Relaxed structures from a DFT study of an ordered monolayer of the thiol C11H22S (R-SH → RS* + ½ H2, R = undec-10-enyl) on bare RuAl(110)

They can include metastable forms, forms that only their symmetry keeps from distorting, and reference structures, such as a clean host or a free molecule. Many lattices were held, and may come from another functional. Learned potentials proposed many of the starting structures, and made any amorphous part.

A slab (12 Al, 22 C, 42 H, 12 Ru and 2 S atoms), relaxed in rev-vdW-DF2 with the first 12 atoms held:
90
Lattice="-5.9535 4.2098 0 -2.9768 -4.2098 0 0 0 42" pbc="T T F"
Ru -2.977 -2.105 1
Al -7.442 0 1
Al -4.465 0 1
Al -1.488 0 1
Ru -5.954 2.105 1
Ru -2.977 2.105 1
Al -4.465 -2.105 3.105
Al -1.488 -2.105 3.105
Ru -5.954 0 3.105
Ru -2.977 0 3.105
Ru 0 0 3.105
Al -4.465 2.105 3.105
Ru -5.952 -2.099 5.205
Ru -2.976 -2.107 5.21
Al -7.456 -0.011 5.244
Al -4.461 0.005 5.177
Al -1.481 0.009 5.248
Ru -5.958 2.108 5.216
Al -7.453 2.084 7.238
Al -4.442 -2.045 7.291
Al -4.481 2.026 7.287
Ru -5.989 -0.04 7.378
Ru -2.938 0.01 7.382
Ru -5.975 4.162 7.702
S -7.198 -0.039 9.313
S -1.751 0.198 9.366
H -2.625 -1.995 9.977
H -4.895 1.966 10.142
C -2.141 -1.187 10.544
C -4.236 2.768 10.522
H -6.185 -1.839 10.578
H -1.191 -1.571 10.949
H -3.994 -0.298 11.2
C -3.058 -0.679 11.652
H -5.649 3.92 11.667
C -4.727 3.338 11.848
H -3.924 -2.591 12.174
H -6.966 -0.14 12.228
H -2.584 0.18 12.166
H -5.622 1.474 12.472
C -3.38 -1.771 12.68
C -5.003 2.28 12.913
H -2.437 -2.215 13.055
H -4.059 1.8 13.228
H -5.155 -0.835 13.497
H -0.707 -0.857 13.781
C -4.199 -1.254 13.865
C -5.727 2.865 14.123
H -3.662 -0.407 14.334
H -2.075 1.063 14.491
H -8.092 -0.536 14.567
H -6.645 1.012 14.74
C -4.487 -2.306 14.938
C -6.061 1.834 15.197
H -3.533 -2.742 15.295
H -5.128 1.369 15.57
H -6.215 -1.3 15.769
H -1.822 -1.321 15.986
C -5.267 -1.743 16.129
C -6.844 2.425 16.366
H -4.695 -0.904 16.571
H -3.174 0.605 16.787
H -6.261 3.253 16.814
H -7.79 0.592 17.013
C -2.594 1.442 17.221
C -7.185 1.409 17.452
H -1.649 0.995 17.585
H -6.255 0.93 17.815
H -4.3 2.5 18.036
H -2.905 -1.698 18.267
C -3.365 2.034 18.402
C -1.981 -2.185 18.631
H -5.755 -1.354 18.856
H -4.291 0.192 19.022
H -1.37 -1.377 19.074
H -2.984 -3.977 19.283
C -3.7 1.005 19.49
C -2.335 -3.197 19.729
H -2.775 0.538 19.872
H -7.377 0.496 20.079
H -5.424 2.082 20.373
C -4.474 1.593 20.631
H -3.966 -2.026 20.671
C -3.035 -2.564 20.894
C -4.081 1.578 21.908
C -2.589 -2.592 22.153
H -3.142 1.103 22.207
H -7.617 1.095 22.415
H -4.684 2.035 22.695
H -3.131 -2.099 22.963

A slab (12 Al, 22 C, 42 H, 12 Ru and 2 S atoms), relaxed in rev-vdW-DF2 with the first 12 atoms held:
90
Lattice="-5.9535 4.2098 0 -2.9768 -4.2098 0 0 0 42" pbc="T T F"
Ru -2.977 -2.105 1
Al -7.442 0 1
Al -4.465 0 1
Al -1.488 0 1
Ru -5.954 2.105 1
Ru -2.977 2.105 1
Al -4.465 -2.105 3.105
Al -1.488 -2.105 3.105
Ru -5.954 0 3.105
Ru -2.977 0 3.105
Ru 0 0 3.105
Al -4.465 2.105 3.105
Ru -2.978 -2.105 5.19
Al -7.418 0.009 5.246
Al -4.489 -0.008 5.244
Al -1.489 -0.001 5.196
Ru -5.946 2.113 5.215
Ru -2.982 2.098 5.217
Al -4.501 -2.253 7.261
Al -1.456 -1.967 7.255
Al -4.46 2.107 7.269
Ru -8.837 0.039 7.372
Ru -3.079 -0.046 7.372
Ru -5.959 0.014 7.707
S -4.28 -0.66 9.28
S -7.647 0.609 9.303
H -5.482 2.735 10.152
H -3.141 1.137 10.374
C -7.863 -0.671 10.613
C -3.915 0.439 10.73
H -6.854 -1.05 10.836
H -4.84 0.993 10.938
H -0.594 0.291 11.617
H -2.739 -1.129 11.657
C -8.54 -0.147 11.871
C -3.465 -0.347 11.953
H -5.065 -1.793 12.2
H -7.934 0.663 12.318
H -6.377 2.142 12.415
H -2.911 0.355 12.607
C -4.615 -0.953 12.762
H -5.413 -0.192 12.876
C -5.721 2.91 12.87
H -4.735 2.423 13.008
H -3.425 -2.222 14.058
H -1.31 -0.452 14.142
C -4.181 -1.42 14.152
C -6.271 3.281 14.245
H -2.864 1.453 14.552
H -3.671 -0.582 14.666
H -8.589 -0.175 14.719
H -7.013 1.298 14.656
C -5.333 -1.9 15.036
H -6.094 -1.099 15.11
H -5.373 1.589 15.242
C -6.374 2.056 15.151
H -4.093 -3.073 16.371
C -4.884 -2.302 16.441
H -1.981 -1.429 16.47
C -6.926 2.333 16.549
H -4.413 -1.429 16.934
H -7.6 0.311 16.871
H -3.493 0.497 16.861
H -6.294 3.088 17.055
C -3.042 1.396 17.326
C -6.988 1.067 17.401
H -3.847 2.155 17.364
H -5.973 0.63 17.474
H -2.632 -2.556 18.747
H -1.786 0.308 18.724
C -2.592 1.066 18.749
C -7.554 1.261 18.809
H -5.101 3.393 19.001
H -5.124 -2.241 19.206
H -4.074 -0.423 19.284
H -6.969 2.02 19.362
C -7.538 -0.057 19.6
C -3.727 0.559 19.65
H -4.584 1.256 19.564
H -6.493 -0.406 19.685
C -8.149 0.024 20.965
H -0.312 0.125 21.008
C -3.322 0.456 21.089
H -3.472 -1.649 21.32
H -3.072 1.405 21.582
C -3.238 -0.684 21.779
H -6.361 -0.113 22.102
C -7.452 -0.015 22.104
H -2.921 -0.704 22.824
H -7.941 0.057 23.078

A slab (12 Al, 22 C, 42 H, 12 Ru and 2 S atoms), relaxed in rev-vdW-DF2 with the first 12 atoms held:
90
Lattice="8.9303 0 0 0 4.2098 0 0 0 42" pbc="T T F"
Al 1.488 0 1
Al 4.465 0 1
Al 7.442 0 1
Ru 0 2.105 1
Ru 2.977 2.105 1
Ru 5.954 2.105 1
Ru 0 0 3.105
Ru 2.977 0 3.105
Ru 5.954 0 3.105
Al 1.488 2.105 3.105
Al 4.465 2.105 3.105
Al 7.442 2.105 3.105
Al 1.488 0.004 5.23
Al 4.468 0 5.168
Ru -0.001 2.105 5.226
Ru 2.981 2.113 5.208
Ru 5.948 2.096 5.208
Al 7.438 4.205 5.233
Al 1.481 2.14 7.229
Al 7.445 2.065 7.228
Ru 2.965 0.013 7.373
Al 4.466 2.104 7.357
Ru 5.962 4.197 7.382
Ru 8.926 4.205 7.712
S 1.744 0.349 9.288
S 7.182 3.828 9.298
H 2.888 2.669 10.28
H 6.37 1.666 10.363
C 6.78 0.717 10.74
C 2.199 3.422 10.688
H 1.288 2.914 11.04
H 8.702 1.574 11.139
H 5.973 0.152 11.245
H 3.626 0.699 11.322
C 7.968 0.931 11.658
C 2.843 0.063 11.776
H 8.476 4.174 11.841
H 2.085 0.752 12.19
H 4.326 2.88 12.524
H 7.019 2.492 12.835
C 3.458 3.449 12.912
C 7.573 1.546 13.002
H 2.733 2.692 13.261
H 0.529 2.526 13.399
H 6.868 0.867 13.522
H 4.599 0.874 13.76
C 8.78 1.808 13.9
H 0.429 0.869 14.011
C 3.885 0.102 14.1
H 3.001 0.655 14.474
H 5.392 2.976 14.899
H 7.85 3.283 15.187
C 8.421 2.338 15.285
C 4.494 3.517 15.254
H 3.777 2.737 15.572
H 1.377 3.32 15.707
H 7.739 1.62 15.784
H 5.633 0.907 16.169
H 1.299 1.633 16.236
C 0.71 2.57 16.177
C 4.862 0.17 16.461
H 3.978 0.769 16.757
H 6.217 2.968 17.391
H 8.681 3.955 17.539
C 0.342 3.02 17.589
C 5.34 3.58 17.671
H 8.606 2.262 18.048
H 4.549 2.863 17.958
H 2.205 4.019 18.07
H 2.164 2.309 18.521
C 1.553 3.232 18.496
H 6.538 0.898 18.645
C 5.683 0.237 18.883
H 4.831 0.91 19.095
H 0.515 0.306 19.888
C 1.154 3.61 19.929
H 6.888 3.002 19.998
C 5.994 3.633 20.147
H 5.146 2.941 20.313
H 0.53 2.806 20.36
H 2.999 0.471 20.507
C 2.332 3.866 20.819
C 6.158 0.27 21.373
H 5.334 0.965 21.585
C 2.614 3.182 21.932
H 8.044 3.774 22.048
C 7.199 0.239 22.209
H 1.973 2.366 22.277
H 3.494 3.411 22.538
H 7.24 0.882 23.091

A slab (8 Al, 11 C, 21 H, 8 Ru and 1 S atoms), relaxed in rev-vdW-DF2 with the first 8 atoms held:
49
Lattice="-2.9768 4.2098 0 -2.9768 -4.2098 0 0 0 42" pbc="T T F"
Ru -2.977 -2.105 1
Al -4.465 0 1
Al -1.488 0 1
Ru -2.977 2.105 1
Al -1.488 -2.105 3.105
Ru -2.977 0 3.105
Ru 0 0 3.105
Al -1.488 2.105 3.105
Ru -2.972 -2.108 5.206
Al -4.467 -0.006 5.169
Ru -2.981 2.099 5.206
Al -1.486 -0.002 5.271
Al -4.466 -2.082 7.259
Al -4.464 2.098 7.29
Ru -5.917 0.022 7.439
Ru -3.012 0.02 7.432
S -1.492 -0.063 9.203
H -4.384 -1.89 9.811
C -1.563 1.376 10.373
H -3.707 1.524 10.393
H -3.678 -2.973 11.051
C -2.886 1.389 11.122
H -3.055 0.409 11.606
H -2.734 3.473 11.685
H -2.106 -1.487 12.151
C -2.936 2.499 12.173
C -1.305 -1.655 12.897
H -2.125 2.353 12.913
H -4.493 1.568 13.354
H -1.172 0.414 13.525
C -1.371 -0.577 13.978
H -3.526 -0.364 13.984
H -0.558 -0.743 14.711
C -2.711 -0.547 14.712
H -2.911 -1.549 15.143
H -2.609 1.505 15.409
C -2.777 0.494 15.829
H -4.937 0.712 15.914
H -1.944 0.322 16.539
C -4.101 0.459 16.593
H -4.287 -0.578 16.935
H -4.061 2.45 17.489
C -4.124 1.394 17.81
H -3.208 1.201 18.405
C -2.349 -3.021 18.685
H -5.554 0.145 18.939
H -2.925 -0.999 18.959
C -3.125 -2.052 19.177
H -3.973 -2.269 19.83

A slab (8 Al, 11 C, 21 H, 8 Ru and 1 S atoms), relaxed in rev-vdW-DF2 with the first 8 atoms held:
49
Lattice="5.9535 0 0 0 4.2098 0 0 0 42" pbc="T T F"
Al 1.488 0 1
Al 4.465 0 1
Ru 0 2.105 1
Ru 2.977 2.105 1
Ru 0 0 3.105
Ru 2.977 0 3.105
Al 1.488 2.105 3.105
Al 4.465 2.105 3.105
Ru 0.012 2.091 5.211
Ru 2.965 2.093 5.212
Al 1.491 4.196 5.179
Al 4.463 4.199 5.242
Al 4.464 2.11 7.207
Ru 0.012 0.024 7.42
Ru 2.965 0.023 7.44
Al 1.491 2.119 7.375
S 4.479 4.124 9.177
H 0.445 2.073 10.232
H 3.926 1.956 10.415
C 4.538 1.066 10.633
H 0.634 0.496 11.004
C 0.016 1.414 11.01
H 4.037 0.483 11.428
H 1.981 3.122 12.004
C 0.114 2.09 12.379
H 5.449 3.007 12.392
H 2.172 1.519 12.722
C 1.553 2.437 12.763
H 5.635 1.422 13.152
H 3.518 4.143 13.824
C 1.669 3.063 14.153
H 1.039 3.972 14.203
H 3.738 2.513 14.471
C 3.102 3.416 14.551
H 1.247 2.363 14.901
H 5.022 0.932 15.66
C 3.211 3.993 15.962
H 2.556 0.671 16.052
H 5.304 3.496 16.234
C 4.638 0.161 16.356
H 2.812 3.258 16.69
H 0.574 1.976 17.573
C 4.749 0.68 17.799
H 4.043 1.526 17.918
C 0.18 1.13 18.155
H 4.42 4.102 18.503
C 0.95 0.58 19.097
H 1.957 0.951 19.302
H 0.6 3.945 19.698

A slab (8 Al, 11 C, 21 H, 8 Ru and 1 S atoms), relaxed in rev-vdW-DF2 with the first 8 atoms held:
49
Lattice="-2.9768 4.2098 0 -2.9768 -4.2098 0 0 0 42" pbc="T T F"
Ru -2.977 -2.105 1
Al -4.465 0 1
Al -1.488 0 1
Ru -2.977 2.105 1
Al -1.488 -2.105 3.105
Ru -2.977 0 3.105
Ru 0 0 3.105
Al -1.488 2.105 3.105
Ru -2.972 -2.115 5.21
Al -4.457 -0.01 5.166
Ru -2.98 2.102 5.209
Al -1.496 -0.003 5.264
Al -4.466 -2.079 7.279
Al -4.474 2.085 7.302
Ru -5.934 0.012 7.407
Ru -3.021 0.038 7.429
S -1.489 -0.232 9.167
H -4.287 -1.336 10.02
H -2.857 -3.369 10.514
C -0.975 0.813 10.63
C -4.484 -1.999 10.884
H -2.603 2.199 11.034
H -1.212 0.153 11.484
H -3.944 0.654 11.734
H -2.665 -1.504 11.926
C -3.753 -1.465 12.127
C -4.123 -0.052 12.567
H -5.205 0.002 12.789
H -3.923 -2.158 12.974
H -3.515 2.525 13.483
H -2.253 0.34 13.588
C -3.338 0.39 13.802
C -3.698 1.791 14.291
H -1.807 -2.372 14.501
H -3.512 -0.333 14.622
H -0.228 0.138 15.347
H -1.844 2.204 15.342
C -2.932 2.202 15.547
C -3.364 3.556 16.104
H -1.477 -0.681 16.295
H -3.085 1.431 16.327
H -4.544 -0.098 17.213
C -5.618 -0.276 17.403
C -3.252 -3.306 18.097
H -2.683 3.062 18.085
H -1.369 0.876 18.196
H -4.469 1.996 18.54
C -2.582 -2.269 18.605
H -3.089 -1.452 19.122

A slab (20 Al, 22 C, 42 H, 20 Ru and 2 S atoms), relaxed in rev-vdW-DF2 with the first 20 atoms held:
106
Lattice="-8.9303 8.4196 0 -2.9768 -4.2098 0 0 0 42" pbc="T T F"
Ru -2.977 -2.105 1
Al -4.465 0 1
Al -1.488 0 1
Ru -8.93 2.105 1
Ru -5.954 2.105 1
Ru -2.977 2.105 1
Al -10.419 4.21 1
Al -7.442 4.21 1
Al -4.465 4.21 1
Ru -8.93 6.315 1
Al -4.465 -2.105 3.105
Al -1.488 -2.105 3.105
Ru -5.954 0 3.105
Ru -2.977 0 3.105
Ru 0 0 3.105
Al -7.442 2.105 3.105
Al -4.465 2.105 3.105
Ru -8.93 4.21 3.105
Ru -5.954 4.21 3.105
Al -7.442 6.315 3.105
Ru -2.974 -2.09 5.208
Al -1.485 -0.001 5.189
Ru -8.93 2.119 5.207
Ru -5.953 2.107 5.219
Ru -2.979 2.102 5.21
Al -10.427 4.222 5.182
Al -4.468 4.212 5.164
Ru -8.932 6.311 5.205
Al -4.469 -0.001 5.269
Al -7.429 4.218 5.266
Al -4.48 -2.161 7.269
Al -7.441 2.09 7.283
Al -4.466 2.094 7.293
Ru -11.904 4.21 7.285
Al -7.427 6.362 7.269
Ru -6.004 -0.031 7.443
Ru -8.918 4.217 7.42
Al -10.413 6.311 7.358
Ru -2.983 -0.045 7.455
Ru -5.897 4.181 7.462
S -4.49 0.042 9.221
S -7.44 4.322 9.208
H -4.436 -2.322 9.916
H -7.594 2.004 10.036
H -9.889 2.976 10.027
H -3.78 2.708 10.275
C -4.627 -1.361 10.436
C -7.794 3.002 10.474
C -9.245 3.169 10.906
C -6.007 -1.313 11.067
H -3.815 -1.192 11.167
H -9.425 4.227 11.172
H -7.082 3.184 11.298
H -6.207 -0.287 11.43
H -8.755 6.32 11.369
H -5.345 1.69 11.799
H -6.474 5.432 11.847
H -2.997 0.885 11.89
C -9.696 2.28 12.064
C -3.252 1.913 12.216
C -8.227 6.636 12.29
H -8.472 7.708 12.419
C -4.713 1.976 12.661
H -10.783 5.579 12.763
H -4.969 3.031 12.884
H -9.148 2.545 12.989
H -2.581 2.15 13.063
H -7.158 0.914 13.292
H -8.488 4.785 13.385
C -8.759 5.855 13.488
H -1.622 -1.372 13.716
H -4.827 0.06 13.676
C -10.274 5.977 13.663
C -5.088 1.12 13.868
H -0.89 0.621 14.232
C -6.58 1.237 14.179
H -6.832 2.307 14.322
H -8.256 6.203 14.411
H -4.494 1.43 14.748
H -6.118 4.447 14.716
H -10.472 4.196 14.877
C -10.785 5.259 14.911
C -3.37 -3.096 15.09
H -3.709 -2.042 15.073
H -3.82 3.589 15.281
C -7.055 0.45 15.398
C -5.584 4.808 15.615
H -2.881 -0.126 15.748
H -8.816 1.671 15.708
H -10.293 5.69 15.803
H -8.187 3.835 16.13
H -6.514 0.794 16.301
H -0.454 -0.571 16.437
C -0.856 0.462 16.402
C -2.347 0.421 16.537
H -5.834 2.999 16.763
C -6.112 4.068 16.851
C -7.6 4.191 16.988
H -3.392 -3.207 17.259
H -4.144 0.935 17.544
C -3.054 1.001 17.51
H -5.616 4.453 17.76
C -8.243 4.713 18.035
H -9.333 4.78 18.063
H -2.566 1.559 18.315
H -7.701 5.089 18.908

A slab (20 Al, 22 C, 42 H, 20 Ru and 2 S atoms), relaxed in rev-vdW-DF2 with the first 20 atoms held:
106
Lattice="-8.9303 8.4196 0 -2.9768 -4.2098 0 0 0 42" pbc="T T F"
Ru -2.977 -2.105 1
Al -4.465 0 1
Al -1.488 0 1
Ru -8.93 2.105 1
Ru -5.954 2.105 1
Ru -2.977 2.105 1
Al -10.419 4.21 1
Al -7.442 4.21 1
Al -4.465 4.21 1
Ru -8.93 6.315 1
Al -4.465 -2.105 3.105
Al -1.488 -2.105 3.105
Ru -5.954 0 3.105
Ru -2.977 0 3.105
Ru 0 0 3.105
Al -7.442 2.105 3.105
Al -4.465 2.105 3.105
Ru -8.93 4.21 3.105
Ru -5.954 4.21 3.105
Al -7.442 6.315 3.105
Ru -2.97 -2.089 5.197
Al -7.434 0.008 5.166
Al -1.482 -0.003 5.182
Ru -8.935 2.114 5.215
Ru -5.95 2.115 5.225
Ru -2.982 2.099 5.203
Al -10.424 4.217 5.19
Ru -8.93 6.305 5.212
Al -4.477 0.003 5.266
Al -7.441 4.213 5.265
Al -4.478 -2.15 7.231
Ru -0.012 0 7.287
Al -7.437 2.088 7.298
Al -4.465 2.106 7.308
Al -10.419 6.304 7.337
Al -7.439 6.368 7.303
Ru -2.983 -0.036 7.437
Ru -8.933 4.187 7.44
Ru -5.914 4.2 7.431
Ru -5.994 -0.028 7.451
S -4.466 -0.061 9.242
S -7.429 4.49 9.169
H -4.694 -2.473 9.554
H -7.219 1.513 9.959
H -2.256 -1.749 10.161
C -4.415 -1.633 10.227
H -3.094 -4.04 10.464
C -7.036 3.543 10.727
H -5.944 3.663 10.781
C -3.076 -1.923 10.885
C -7.418 2.083 10.888
H -5.225 -1.547 10.968
H -8.5 1.987 11.094
C -3.049 -3.381 11.357
H -3.946 3.641 11.486
H -7.49 4.162 11.522
H -9.84 4.821 11.609
H -2.903 -1.232 11.732
H -5.505 1.537 11.699
H -0.991 0.616 11.94
H -7.803 6.747 11.875
C -6.563 1.491 12.02
C -10.763 4.677 12.204
C -6.893 0.05 12.404
C -10.841 3.243 12.729
H -3.172 1.607 12.783
H -4.93 4.203 12.842
H -6.635 2.133 12.922
H -4.858 -0.417 12.963
H -10.692 5.378 13.059
H -8.866 7.292 13.175
H -8.771 2.963 13.321
C -5.875 -0.537 13.384
H -7.021 4.958 13.583
C -3.135 2.2 13.72
C -9.78 2.896 13.772
H -2.302 -0.445 14.05
H -4.043 -2.459 14.169
H -4.129 2.085 14.192
H -5.881 0.054 14.321
C -7.008 5.721 14.386
C -2.06 1.625 14.643
H -9.797 3.654 14.58
H -8.01 5.68 14.855
C -2.27 0.151 14.984
H -7.935 1.083 14.953
H -6.411 3.21 15.345
H -0.199 -0.275 15.397
C -5.957 5.339 15.426
H -10.435 5.893 15.376
H -3.256 0.015 15.465
H -5.005 -1.994 15.578
C -1.175 -0.407 15.905
C -6.268 3.999 16.106
C -1.369 -1.856 16.236
H -8.871 1.921 16.198
H -5.006 1.548 16.475
H -7.239 4.103 16.632
H -1.124 0.189 16.833
C -5.215 3.57 17.084
C -4.685 2.346 17.153
C -10.329 6.046 17.467
H -10.479 4.977 17.637
H -4.872 4.341 17.789
H -3.925 2.087 17.894
H -1.276 -1.743 18.352

A slab (20 Al, 22 C, 42 H, 20 Ru and 2 S atoms), relaxed in rev-vdW-DF2 with the first 20 atoms held:
106
Lattice="-8.9303 8.4196 0 -2.9768 -4.2098 0 0 0 42" pbc="T T F"
Ru -2.977 -2.105 1
Al -4.465 0 1
Al -1.488 0 1
Ru -8.93 2.105 1
Ru -5.954 2.105 1
Ru -2.977 2.105 1
Al -10.419 4.21 1
Al -7.442 4.21 1
Al -4.465 4.21 1
Ru -8.93 6.315 1
Al -4.465 -2.105 3.105
Al -1.488 -2.105 3.105
Ru -5.954 0 3.105
Ru -2.977 0 3.105
Ru 0 0 3.105
Al -7.442 2.105 3.105
Al -4.465 2.105 3.105
Ru -8.93 4.21 3.105
Ru -5.954 4.21 3.105
Al -7.442 6.315 3.105
Ru -2.97 -2.091 5.197
Al -7.433 0.008 5.166
Al -1.482 -0.005 5.182
Ru -8.935 2.113 5.216
Ru -5.949 2.115 5.225
Ru -2.982 2.097 5.203
Al -10.424 4.216 5.189
Ru -8.93 6.304 5.212
Al -4.477 0.002 5.267
Al -7.44 4.211 5.264
Al -4.479 -2.15 7.232
Ru -0.014 -0.003 7.286
Al -7.437 2.084 7.298
Al -4.464 2.108 7.308
Al -10.42 6.3 7.337
Al -7.438 6.368 7.304
Ru -2.981 -0.038 7.44
Ru -8.931 4.186 7.439
Ru -5.917 4.199 7.429
Ru -5.991 -0.028 7.45
S -4.466 -0.056 9.244
S -7.429 4.493 9.17
H -4.715 -2.465 9.565
H -7.187 1.524 9.969
H -2.266 -1.774 10.157
C -4.423 -1.626 10.234
H -0.17 0.16 10.484
C -7.037 3.556 10.735
H -5.947 3.688 10.796
C -3.084 -1.93 10.887
C -7.405 2.093 10.894
H -5.226 -1.529 10.98
H -8.488 1.987 11.086
C -3.076 -3.384 11.37
H -3.938 3.659 11.506
H -7.503 4.172 11.525
H -9.867 4.784 11.589
H -2.896 -1.234 11.727
H -5.497 1.561 11.728
H -7.85 6.725 11.883
H -1.012 0.634 11.969
C -6.559 1.51 12.039
C -10.783 4.657 12.199
C -6.888 0.07 12.424
C -7.897 7.436 12.733
H -3.191 1.63 12.808
H -6.644 2.155 12.937
H -4.926 4.223 12.859
H -4.855 -0.405 12.985
H -10.687 5.36 13.051
H -8.897 7.29 13.188
H -8.802 2.927 13.311
C -5.873 -0.518 13.406
H -7.065 4.937 13.602
C -3.143 2.222 13.745
C -9.807 2.874 13.77
H -2.346 -0.432 14.063
H -4.055 -2.461 14.183
H -4.136 2.116 14.221
H -5.876 0.076 14.341
C -7.044 5.707 14.398
H -9.81 3.639 14.572
C -2.071 1.633 14.661
H -8.044 5.677 14.872
C -2.298 0.16 14.999
H -7.971 1.064 14.962
H -0.229 -0.304 15.39
H -6.454 3.199 15.376
C -5.991 5.328 15.438
H -10.517 5.891 15.38
H -3.281 0.035 15.488
H -5.005 -1.99 15.599
C -1.203 -0.418 15.908
C -6.304 3.994 16.13
C -1.42 -1.863 16.239
H -8.899 1.916 16.202
H -5.024 1.552 16.491
H -7.272 4.106 16.659
H -1.132 0.176 16.836
C -5.248 3.571 17.106
C -4.708 2.351 17.17
C -10.368 6.037 17.469
H -10.537 4.971 17.639
H -4.909 4.342 17.811
H -3.942 2.098 17.907
H -1.283 -1.758 18.354

A slab (20 Al, 22 C, 42 H, 20 Ru and 2 S atoms), relaxed in rev-vdW-DF2 with the first 20 atoms held:
106
Lattice="2.9768 8.4196 0 -5.9535 4.2098 0 0 0 42" pbc="T T F"
Ru -2.977 2.105 1
Ru 0 2.105 1
Al -4.465 4.21 1
Al -1.488 4.21 1
Al 1.488 4.21 1
Ru -2.977 6.315 1
Ru 0 6.315 1
Al -1.488 8.42 1
Al 1.488 8.42 1
Ru -2.977 10.524 1
Ru 0 0 3.105
Al -1.488 2.105 3.105
Ru -2.977 4.21 3.105
Ru 0 4.21 3.105
Al -4.465 6.315 3.105
Al -1.488 6.315 3.105
Al 1.488 6.315 3.105
Ru -2.977 8.42 3.105
Ru 0 8.42 3.105
Al -1.488 10.524 3.105
Ru -2.977 2.13 5.212
Ru -0.002 2.106 5.2
Al -1.493 4.207 5.245
Ru -2.978 6.286 5.212
Ru -0.001 6.298 5.207
Al -4.441 8.423 5.175
Al -1.49 8.419 5.203
Al 1.476 8.414 5.191
Ru -2.977 10.542 5.207
Al -4.473 4.213 5.261
Al -1.483 2.054 7.283
Al -4.474 6.357 7.284
Al -1.504 6.369 7.279
Ru -3.016 8.426 7.303
Ru 0.028 8.416 7.303
Al -1.481 10.475 7.275
Ru -5.93 4.196 7.431
Ru -0.012 4.229 7.367
Al 1.492 6.324 7.358
Ru -2.99 4.216 7.684
S -1.254 4.071 9.265
S -4.686 4.31 9.383
H -1.729 10.313 9.835
H -1.286 6.423 9.956
H 1.067 5.626 10.237
C -1.068 5.466 10.469
C -1.758 11.215 10.477
H -2.658 3.056 10.92
H 0.551 3.275 11.027
H -2.749 11.255 10.964
C 0.34 5.43 11.05
H -1.838 5.293 11.24
H -0.345 9.071 11.388
C -3.58 2.799 11.47
H -3.128 8.402 11.461
C 0.682 4.11 11.74
H 0.434 6.265 11.769
H -1.181 1.694 12.164
H -3.734 3.589 12.228
C -0.349 9.871 12.156
H -3.678 6.118 12.306
C -3.851 8.269 12.291
H -0.038 3.931 12.563
H 1.33 7.737 12.829
C -1.981 1.451 12.89
H -1.406 7.083 12.933
H -1.168 9.629 12.858
C -3.568 6.958 13.022
H -3.689 9.117 12.986
H -1.973 2.265 13.643
H -5.449 4.581 13.567
C 1.331 8.55 13.581
H -1.971 4.75 13.692
C -2.195 6.905 13.687
H -4.347 6.803 13.793
H 0.533 8.299 14.305
C 2.682 8.563 14.298
H -2.936 10.631 14.283
C -1.929 5.589 14.415
H 0.244 5.644 14.445
H -2.12 7.739 14.413
H -0.285 0.969 15.035
C -2.954 11.46 15.016
H -3.768 3.208 15.075
H -2.746 5.404 15.137
C -0.595 5.553 15.16
H -0.459 3.387 15.352
H 2.182 7.007 15.719
H -0.529 6.436 15.827
C -1.631 11.487 15.781
H -1.361 9.333 15.948
C -0.422 4.281 16.001
H -4.354 6.595 16.213
H -4.594 3.946 16.456
C -1.39 10.217 16.611
H -1.292 4.2 16.683
H 0.833 8.547 16.7
C 0.837 4.269 16.812
C -4.215 7.493 16.823
H -2.26 10.076 17.282
H 1.005 5.153 17.444
H -3.316 7.538 17.442
C 0.871 9.41 17.372
C -0.137 10.284 17.429
H -1.211 1.099 17.989
H -3.041 2.716 18.119
